Within DFT-PBEsol, Ir3Pt4 [Imm2] (on the lattice of Ir3Co4) is found to have a calculated band gap of 0.00 eV.